Calculated properties

With DFT-r2SCAN, we obtain for Nb-doped Ir Σ5 (310)[001] symmetric tilt grain boundary (fcc) (areal solute density 1/0.94 nm⁻²) (remark: this method missed its lab check) an E_seg,min (from a bulk Ir substitutional site, negative if bound) of -0.34 eV. Calculations on Ni at the coincidence interface of Ir(111) with β-Si3N4(0001) (most stable interstitial site, one solute atom per 1.60 nm², matched at 25:3 surface cells, rotated by 30°, Si3N4 strained by 3.2% and 3.2%) with DFT-r2SCAN (remark: not checked against measurements; an idealized interface, with no sites tried inside the Si3N4) yield a dopant or impurity segregation energy, bulk Ir substitutional site as zero (negative if trapped) of -0.33 eV. With DFT-PBEsol, we obtain for the Ir(111)/Si-terminated 3C-SiC(111) coincidence interface containing Ag (areal solute density 1/0.77 nm⁻², commensurate 4:3 surface cells, θ = 30°, ε(SiC) = 1.9%, 1.9%) (remark: not checked against measurements; an idealized interface, with no sites tried inside the SiC) an E_seg,min (from a bulk Ir substitutional site, negative if bound) of -0.79 eV. Calculations on Mn solute at the CSL-matched Ir(111)‖Ti(0001) interface (1.02 nm² of interface per solute atom, supercell with 16:13 surface cells, rotation angle 13.9°, in-plane strains in Ti of 2.7% and 2.7%) with DFT-r2SCAN (remark: not checked against measurements; an idealized interface, with no sites tried inside the Ti; the interface's composition is only metastable; a lower structure may exist) yield an E_seg,min (from a bulk Ir substitutional site, negative if bound) of -0.03 eV. With DFT-r2SCAN, we obtain for Al at the coincidence interface of Ir(111) with N-terminated wurtzite AlN(000-1) (most stable interstitial site, one solute atom per 0.77 nm², matched at 4:3 surface cells, rotated by 30°, AlN strained by 1% and 1%) (remark: not checked against measurements; an idealized interface, with no sites tried inside the AlN) a dopant or impurity segregation energy, bulk Ir substitutional site as zero (negative if trapped) of -0.31 eV. With DFT-PBEsol, we obtain for Ti at the coincidence interface of Ir(111) with N-terminated TiN(111) (one solute atom per 1.02 nm², matched at 16:13 surface cells, rotated by 13.9°, TiN strained by 0.8% and 0.8%) (remark: not checked against measurements; an idealized interface, with no sites tried inside the TiN) an E_seg,min (from a bulk Ir substitutional site, negative if bound) of -1.84 eV. With RPBE, we obtain for Mn at the coincidence interface of Ir(111) with bcc Ta(110) (0.77 nm² of interface per solute atom, supercell with 6:5 surface cells, rotation angle 19.5°, in-plane strains in Ta of 0.8% and -1.3%) (remark: not checked against measurements; an idealized interface, with no sites tried inside the Ta) an E_seg,min (from a bulk Ir substitutional site, negative if bound) of -0.02 eV.